Calculated properties

ordered In₀.₅Ga₀.₅As, As knock-on, CuAu-ordered zinc blende structure, bonded to 2 Ga and 2 In, 144-atom cell at 0 K, kicked along [1 -0.03 0.14], 47° from pointing at a bonded neighbour, on a line that passes 1.8 Å from the Ga atom 4.5 Å ahead, one trajectory after a recoil of 11.9 eV
functional: HSE06 on r2SCAN geometries
remark: not checked against measurements
total formation energy of the relaxed residual defects: 5.65 eV

V_O–2F complex near the Al₂O₃/As-terminated GaAs(001) interface, 1.8 Å into the amorphous Al2O3 from interface 1, the upper As-terminated (001) face of GaAs against Al2O3
functional: HISS
remark: one site in one model; not checked against measurements
total energy gain from adding 2 free F atoms, charge state 0 throughout: 11.68 eV
binding energy of 2 F atoms with respect to free atoms, positive for bound, Fermi level at the GaAs valence-band edge: 11.68 eV
energy released on binding 2 free F atoms, E_F at mid-gap of GaAs: 11.68 eV
binding energy relative to 2 free F atoms (positive if bound), Fermi level at the CBM of GaAs: 11.68 eV

second intermediate in the aqueous cleavage of the Zr-O bond of Zr(OSiH3)2(OH)-OSiH3 (a cluster model of a silicate of Zr) by H3PO4, 3 further explicit waters, etchant at 1 mol/L, a path on which the metal first binds the new group; at this point: with the bond whole and a new group other than water on the metal
functional: B3LYP-D4/C-PCM
Zr–O distance to the leaving group: 2.325 Å

a free-standing (-111) film of 6 cation layers cut from monoclinic (P21/c) ZrO2, bare, doped with 2 Sm for Zr and 1 O vacancy per 44 Å² cell, dopants in the second cation layer
functional: one-shot HSE06 on r2SCAN+rVV10 orbitals and geometries
remark: the same calculation in r2SCAN+rVV10 missed its lab check; includes a move of the O vacancy to the surface
Sm dopant segregation energy from the center of the film (negative favors segregation): -0.506 eV per Sm